r²SCAN predicts that TiZr₃O₈ (space group I4̄2m) has an average QTAIM atomic volume of Zr of 9.8 Å3, an average QTAIM atomic volume of Ti of 7.3 Å3 and an average QTAIM atomic volume of O of 12.0 Å3. r²SCAN+rVV10 predicts that Ta₃TeBr₇ (space group Cm) has an average QTAIM atomic volume of Ta of 14.6 Å3, an average QTAIM atomic volume of Te of 35.3 Å3 and an average QTAIM atomic volume of Br of 31.3 Å3. r²SCAN gives Hf₂ScSr₃O₉ (space group P3̄m1) an average QTAIM atomic volume of Sr of 17.4 Å3, an average QTAIM atomic volume of Sc of 7.9 Å3, an average QTAIM atomic volume of Hf of 9.5 Å3 and an average QTAIM atomic volume of O of 14.5 Å3. r²SCAN gives MgPdZn6 (space group C2/m) an average QTAIM atomic volume of Mg of 5.9 Å3, an average QTAIM atomic volume of Pd of 20.2 Å3 and an average QTAIM atomic volume of Zn of 16.0 Å3. r²SCAN predicts that RhLa₂ (space group Pnma) has an average QTAIM atomic volume of La of 26.1 Å3 and an average QTAIM atomic volume of Rh of 33.2 Å3. r²SCAN+U predicts that NbMnMg₂O₆ (space group P1) has an average QTAIM atomic volume of Mg of 4.7 Å3, an average QTAIM atomic volume of Mn of 8.1 Å3, an average QTAIM atomic volume of Nb of 9.0 Å3 and an average QTAIM atomic volume of O of 13.3 Å3. r²SCAN+U+rVV10 gives CaCoCl4 (space group Cmcm) an average QTAIM atomic volume of Ca of 13.3 Å3, an average QTAIM atomic volume of Co of 13.0 Å3 and an average QTAIM atomic volume of Cl of 32.0 Å3. r²SCAN+rVV10 gives C₇H₉NO₂S (space group P1) an average QTAIM atomic volume of C of 10.7 Å3, an average QTAIM atomic volume of H of 5.9 Å3, an average QTAIM atomic volume of O of 16.8 Å3, an average QTAIM atomic volume of N of 16.9 Å3 and an average QTAIM atomic volume of S of 5.5 Å3. r²SCAN+rVV10 gives SnZn₃Sb₃ (space group R3̄) an average QTAIM atomic volume of Zn of 17.2 Å3, an average QTAIM atomic volume of Sn of 24.8 Å3 and an average QTAIM atomic volume of Sb of 33.8 Å3. r²SCAN predicts that Sc3SiC3 (space group Cmcm) has an average QTAIM atomic volume of Sc of 10.1 Å3, an average QTAIM atomic volume of Si of 10.9 Å3 and an average QTAIM atomic volume of C of 17.2 Å3. r²SCAN predicts that AlPd₄Sr₂Ge₃ (space group P4̄m2) has an average QTAIM atomic volume of Sr of 18.1 Å3, an average QTAIM atomic volume of Pd of 23.2 Å3, an average QTAIM atomic volume of Al of 10.5 Å3 and an average QTAIM atomic volume of Ge of 19.3 Å3. r²SCAN+U gives Ti₂CoBa₄O₁₀ (space group Cmce) an average QTAIM atomic volume of Ba of 23.0 Å3, an average QTAIM atomic volume of Co of 6.7 Å3, an average QTAIM atomic volume of Ti of 6.8 Å3 and an average QTAIM atomic volume of O of 13.5 Å3. r²SCAN+rVV10 predicts that 1T-TiSe₂ has an average QTAIM atomic volume of Ti of 9.5 Å3 and an average QTAIM atomic volume of Se of 28.3 Å3. r²SCAN gives Ca2B2O5 (space group P21/c) an average QTAIM atomic volume of Ca of 12.0 Å3, an average QTAIM atomic volume of B of 1.6 Å3 and an average QTAIM atomic volume of O of 16.2 Å3. r²SCAN predicts that GaZnRh₂ (space group Pmma) has an average QTAIM atomic volume of Rh of 16.2 Å3, an average QTAIM atomic volume of Zn of 10.5 Å3 and an average QTAIM atomic volume of Ga of 10.6 Å3. r²SCAN predicts that monazite-type TbPO₄ has an average QTAIM atomic volume of Tb of 13.4 Å3, an average QTAIM atomic volume of P of 2.7 Å3 and an average QTAIM atomic volume of O of 13.1 Å3.